Calculated properties

compound	symmetry	system	experiment	theory	remark	result
amorphous HfOF2 model	-	reaction HfCl3* + F* + HCl(g) → HfCl4* + HF(g) at a top Hf atom (originally bonded to 6 F), simulation cell with a 1.39 nm² cross-section parallel to the surface	-	r2SCAN+rVV10	not checked against measurements; a state may be metastable; one site of one small amorphous model	ΔE_uptake of the ligand 0.62 eV
LiB	P63/mmc, #194	DFT-r2SCAN optimised crystal structure	-	PBEsol	the lattice has imaginary phonons at 295 K in one or more functionals	average Fermi velocity 8.06 ×10⁵ m/s
hexagonal La2O3	-	W interstitial migration, path: the lowest for long-range travel within one plane, charge +2	-	r2SCAN	not checked against measurements	minimum eigenvalue of ΔP_ij = P_ij(saddle) − ⟨P_ij(ground state)⟩, averaged over orientations, P being the elastic dipole tensor (positive for expansion) 5.2 eV; middle eigenvalue of ΔP = P_saddle − ⟨P_ground state⟩, with ⟨ ⟩ the average over orientations (positive for lattice expansion) 14.9 eV; largest eigenvalue of ΔP_ij = P_ij(saddle) − ⟨P_ij(ground state)⟩ averaged over orientations (positive for lattice expansion) 31.2 eV
amorphous indium gallium zinc oxide with an atomic ratio of In:Ga:Zn = 5:1:6	-	O atom (bonded to 1 Ga and 2 Zn; to 1 In, 1 Ga and 1 Zn without the defect; 2.22 Å from the defect) at an O vacancy (charge 0; the missing O was bonded to 1 In, 1 Ga and 2 Zn; nearest metals Ga at 1.5 Å, In at 2.0 Å, Zn at 2.1 Å, Zn at 2.8 Å and Zn at 2.9 Å)	-	r2SCAN	such values missed their lab check; a learned potential made the glass	oxygen-17 quadrupolar coupling C_Q 4.44 MHz; electric field gradient asymmetry parameter 0.71
dissociation of adsorbed RuH2(PF3) into adsorbed RuH(PF3) and H on Ru(0001)	-	-	-	optB88-vdW//rev-vdW-DF2	this method puts whole depositions too far uphill; a bond is so stretched that an adsorbate may be little more than its pieces; a ligand is bound by another atom than usual	reaction energy E_rxn, non-interacting separate adsorbates -0.54 eV
TaF5	C2/m, #12	-	formation enthalpy -1904 kJ/mol (monoclinic)	r2SCAN+rVV10//rev-vdW-DF2	not checked against measurements; has imaginary modes	E_f -3.49 eV/atom
BuSH adsorbed on amorphous SiO2 with 2.1 OSiMe3 and 2.1 OH per nm²	-	adsorbed without dissociation, 0.69/nm²	-	ωB97M-V//r2SCAN+rVV10	not checked against measurements; one small patch, and a learned potential made the glass; the surface is metastable, as it has a lower form	electronic adsorption energy ΔE_ads, exothermic negative -0.73 eV
unsupported ultrathin film of rutile-phase TiO2 (P42/mnm) consisting of 4 cation planes parallel to (110)	-	2×1 in-plane cell, uptake of 4 H2O per face per 38 Å²	-	one-shot HSE06 on r2SCAN+rVV10 orbitals and geometries	not checked against measurements; some molecules are loosely bound and turn easily; sensitive to the arrangement of H; one-shot gaps come out too wide in this compound; the k-mesh can miss a band edge	E_ea averaged over the two sides 3.31 eV; theoretical E_gap (counting any surface states) 3.97 eV
bare TiN(100)	-	C atom (bonded to H and 2 C; one of 4 alike) of intact adsorbed benzotriazole, coverage 0.86 per nm²	-	r2SCAN ΔSCF on r2SCAN+rVV10 geometries	its lab check passed, but had no case like this	C 1s binding energy (referenced to the Fermi level, calibrated to one measured line) 284.54 eV
isolated neutral Ar–Ti diatomic system	-	lowest electronic state obtained, classical binary collision, repulsive part of the potential only, energy in the centre-of-mass frame	-	scalar-relativistic ωB97M-V	not checked against measurements	diffusion cross section at 100 eV 3.48 Å²; diffusion cross section at 300 eV 1.97 Å²; diffusion cross section at 1000 eV 0.943 Å²; diffusion cross section at 3000 eV 0.421 Å²
Pd	Fm-3m, #225	under uniaxial tension along [110], all other stress components relaxed	-	PBEsol	the same calculation in r2SCAN missed its lab check	ideal tensile strength (first maximum of the true stress) 4.77 GPa
gaseous MnI3	-	name: manganese triiodide	-	B2GP-PLYP-D3(BJ)//ωB97X-D3(BJ)	not checked against measurements	adiabatic IE with rearrangement upon ionization 8.49 eV; adiabatic electron affinity 4.51 eV
Al3Ni	Pnma, #62	interstitial Al (Al_i), with one nickel atom dislodged from its original site	-	PBEsol + defect scattering theory	not checked against measurements; less reliable, as a host atom has left its site	direction-averaged residual resistivity per atomic percent in the dilute limit 18.5 μΩ cm per at.%
polar o-Hf0.5Zr0.5O2 with 9.38% of the cations replaced by Cd and 4.69% of the O sites left vacant as compensation	-	0 GPa, Zr15Hf14Cd3O61 quasirandom supercell, single configuration, single domain, 1-axis on the long axis, 3-axis on the polarization vector as defined from cubic fluorite	-	r2SCAN	not checked against measurements; the polar phase is strongly distorted; a more distorted form of the stress-free polar phase is lower	second-order elastic constant C44 57 GPa; second-order elastic constant C55 34 GPa; second-order elastic constant C66 71 GPa
Ru at the Σ11 (113)[1-10] symmetric tilt grain boundary in fcc Rh	-	one solute atom per 0.84 nm²	-	PBEsol	only its sign in r2SCAN was checked against measurements	effect of solute on work of separation, per solute atom, Rice-Wang (positive = cohesion-enhancing, negative = embrittling), ground-state solute site on either fracture surface 0.00 eV
bixbyite In2O3	Ia-3	Fe on In's site, charge +2, spin 3/2, on the In site with 6 O at a mean 2.18 Å, about S6 symmetry, nucleus: In with 6 O at 2.11 to 2.25 Å, 3.84 Å from the atom with the most spin, mean of 6 alike	-	r2SCAN on HSE06 geometries	-	NQCC of ¹¹⁵In -145 MHz; site spin magnetisation (Voronoi-cell integration) 0.001 electrons